Task: estimate the harmonic transition-state theory on optB88-vdW//rev-vdW-DF2 result for splitting of chemisorbed SiH3F into adsorbed SiH3 and a fluorine adatom on Si-terminated NbSi2(10-12) (remark: the same calculation in rev-vdW-DF2 missed its lab check on barriers).
Answer: lg(k_fwd/s⁻¹) at 200 °C 6.9, lg(k_fwd/s⁻¹) at 300 °C 7.9, lg(k_fwd/s⁻¹) at 400 °C 8.6, base-10 logarithm of the per-site reverse rate constant in s⁻¹ at 300 °C and unit coverages 6.2 and log10 of the fraction of gas-phase collisions with the surface that lead to reaction at 300 °C -1.7

Task: estimate the harmonic transition-state theory on optB88-vdW//rev-vdW-DF2 result for the reaction C2H5* → CH3* + CH2* on Si-terminated TiSi(210) (axes b < c < a) (remark: the same calculation in rev-vdW-DF2 missed its lab check on barriers).
Answer: lg(k_fwd/s⁻¹) at 200 °C -1.3, lg(k_fwd/s⁻¹) at 300 °C 1.2, lg(k_fwd/s⁻¹) at 400 °C 3.0 and base-10 logarithm of the per-site reverse rate constant in s⁻¹ at 300 °C and unit coverages 1.0

Task: estimate the harmonic transition-state theory on optB88-vdW//rev-vdW-DF2 result for the elementary step HCO* + * → CO* + H* on tetragonal MoSi2(112) with Si termination (remark: the same calculation in rev-vdW-DF2 missed its lab check on barriers).
Answer: lg(k_fwd/s⁻¹) at 200 °C 3.7, lg(k_fwd/s⁻¹) at 300 °C 5.6, lg(k_fwd/s⁻¹) at 400 °C 7.0 and base-10 logarithm of the per-site reverse rate constant in s⁻¹ at 300 °C and unit coverages 5.0

Task: estimate the harmonic transition-state theory on optB88-vdW//rev-vdW-DF2 result for the reaction AlH2F* → AlH2* + F* on Al-terminated γ-TiAl(110) (remark: the same calculation in rev-vdW-DF2 missed its lab check on barriers; a bond is so stretched that an adsorbate may be little more than its pieces).
Answer: lg(k_fwd/s⁻¹) at 200 °C 7.3, lg(k_fwd/s⁻¹) at 300 °C 8.3 and lg(k_fwd/s⁻¹) at 400 °C 9.0

Q: What does harmonic transition-state theory on rev-vdW-DF2 give for Mo(C6H6)_ads → Mo_ads + C6H6_ads on molybdenum (110) (remark: this method missed its lab check on barriers)?
A: The lg(k_fwd/s⁻¹) at 200 °C is 8.6, the lg(k_fwd/s⁻¹) at 300 °C is 9.4, the lg(k_fwd/s⁻¹) at 400 °C is 10.0 and the base-10 logarithm of the per-site reverse rate constant in s⁻¹ at 300 °C and unit coverages is 9.3.

Task: estimate the harmonic transition-state theory on optB88-vdW//rev-vdW-DF2 result for the reaction Ti(CH3CH(CH3)O)2(NH2)* → Ti(CH3CH(CH3)O)(NH2)* + CH3CH(CH3)O* on N/Ti-terminated TiN(100) (remark: the same calculation in rev-vdW-DF2 missed its lab check on barriers).
Answer: lg(k_fwd/s⁻¹) at 200 °C -1.7, lg(k_fwd/s⁻¹) at 300 °C 0.9, lg(k_fwd/s⁻¹) at 400 °C 2.7 and base-10 logarithm of the per-site reverse rate constant in s⁻¹ at 300 °C and unit coverages 8.0

Q: What does harmonic transition-state theory on rev-vdW-DF2 give for the reaction CHNH* → HCN* + H* on Al/Sc-terminated Al3Sc(111) (remark: this method missed its lab check on barriers)?
A: The lg(k_fwd/s⁻¹) at 200 °C is 2.3, the lg(k_fwd/s⁻¹) at 300 °C is 4.2, the lg(k_fwd/s⁻¹) at 400 °C is 5.6 and the base-10 logarithm of the per-site reverse rate constant in s⁻¹ at 300 °C and unit coverages is 4.1.

Task: estimate the harmonic transition-state theory on r2SCAN+rVV10//rev-vdW-DF2 result for the reaction CH3C* → CH3* + C* on Si-terminated HfSi(210) (axes b < c < a) (remark: the same calculation in rev-vdW-DF2 missed its lab check on barriers).
Answer: lg(k_fwd/s⁻¹) at 200 °C -8.5, lg(k_fwd/s⁻¹) at 300 °C -4.7 and lg(k_fwd/s⁻¹) at 400 °C -1.9

Q: What does harmonic transition-state theory on RPBE//rev-vdW-DF2 give for the reaction Ir(cyclo[C(CH2)CHCHCHCH])(cod)* → Ir(cod)* + cyclo[C(CH2)CHCHCHCH]* on Ir(111) (cod: 1,5-cyclooctadiene)?
A: The lg(k_fwd/s⁻¹) at 200 °C is 9.9, the lg(k_fwd/s⁻¹) at 300 °C is 10.6, the lg(k_fwd/s⁻¹) at 400 °C is 11.0 and the base-10 logarithm of the per-site reverse rate constant in s⁻¹ at 300 °C and unit coverages is 1.9.

Task: estimate the harmonic transition-state theory on r2SCAN+rVV10//rev-vdW-DF2 result for Br loss from adsorbed Mo(NH3)Br to give Mo(NH3)* and Br* on β-Mo2N(001) with Mo/N termination (remark: the same calculation in rev-vdW-DF2 missed its lab check on barriers).
Answer: lg(k_fwd/s⁻¹) at 200 °C 10.7, lg(k_fwd/s⁻¹) at 300 °C 11.1, lg(k_fwd/s⁻¹) at 400 °C 11.3 and base-10 logarithm of the per-site reverse rate constant in s⁻¹ at 300 °C and unit coverages 11.6

Q: What does harmonic transition-state theory on rev-vdW-DF2 give for the reaction Ni(CH3NC(CH3)NCH2)* → Ni* + CH3NC(CH3)NCH2* on Ni/Si-terminated NiSi(111) (remark: this method missed its lab check on barriers; the saddle has no imaginary mode on a rigid slab)?
A: The lg(k_fwd/s⁻¹) at 200 °C is 3.2, the lg(k_fwd/s⁻¹) at 300 °C is 4.7, the lg(k_fwd/s⁻¹) at 400 °C is 5.7 and the base-10 logarithm of the per-site reverse rate constant in s⁻¹ at 300 °C and unit coverages is 7.0.

Q: What does harmonic transition-state theory on RPBE//rev-vdW-DF2 give for the decomposition of surface-bound C2H2 to 2 surface-bound CH fragments on aluminum/rhodium-terminated RhAl(110)?
A: The lg(k_fwd/s⁻¹) at 200 °C is -8.5, the lg(k_fwd/s⁻¹) at 300 °C is -4.7, the lg(k_fwd/s⁻¹) at 400 °C is -2.0, the base-10 logarithm of the per-site reverse rate constant in s⁻¹ at 300 °C and unit coverages is 7.9 and the log10 of the fraction of gas-phase collisions with the surface that lead to reaction at 300 °C is -7.2.

Q: What does harmonic transition-state theory on rev-vdW-DF2 give for the reaction cyclo[CCCHCHCH]* → CCHCHCHC* on Si-terminated C49-TiSi2(021) (axes a < c < b) (remark: this method missed its lab check on barriers; a much lower path may exist)?
A: The lg(k_fwd/s⁻¹) at 200 °C is -1.7, the lg(k_fwd/s⁻¹) at 300 °C is 1.1, the lg(k_fwd/s⁻¹) at 400 °C is 3.0 and the log10 of the reverse rate constant in s⁻¹ at 300 °C is 3.3.

Task: estimate the harmonic transition-state theory on rev-vdW-DF2 result for Co(cyclo[C(CHCH3)CHCHCHCH])* dissociation on Al/Co-terminated CoAl(110) (yielding Co* + cyclo[C(CHCH3)CHCHCHCH]*) (remark: this method missed its lab check on barriers; the program warned about an electronic state; the barrier may be far too high, as the path may not begin at the reactant's lowest pose).
Answer: lg(k_fwd/s⁻¹) at 200 °C 3.3, lg(k_fwd/s⁻¹) at 300 °C 5.0, lg(k_fwd/s⁻¹) at 400 °C 6.2 and base-10 logarithm of the per-site reverse rate constant in s⁻¹ at 300 °C and unit coverages 8.7

Q: What does harmonic transition-state theory on r2SCAN+rVV10//rev-vdW-DF2 give for SiH3N(CH3)2(a) → N(CH3)2(a) + SiH3(a) at the Si-terminated NiSi2(111) surface (remark: the same calculation in rev-vdW-DF2 missed its lab check on barriers; only an estimate, as no saddle converged)?
A: The lg(k_fwd/s⁻¹) at 200 °C is 8.9, the lg(k_fwd/s⁻¹) at 300 °C is 9.5, the lg(k_fwd/s⁻¹) at 400 °C is 10.0, the base-10 logarithm of the per-site reverse rate constant in s⁻¹ at 300 °C and unit coverages is 2.6 and the log10 of the fraction of gas-phase collisions with the surface that lead to reaction at 300 °C is -0.3.

Q: What does harmonic transition-state theory on rev-vdW-DF2 give for the elementary step CH2NH* + * → CH2N* + H* on W(110) (remark: this method missed its lab check on barriers)?
A: The lg(k_fwd/s⁻¹) at 200 °C is 3.6, the lg(k_fwd/s⁻¹) at 300 °C is 5.3, the lg(k_fwd/s⁻¹) at 400 °C is 6.6, the base-10 logarithm of the per-site reverse rate constant in s⁻¹ at 300 °C and unit coverages is -0.8 and the log10 of the fraction of gas-phase collisions with the surface that lead to reaction at 300 °C is 0.0.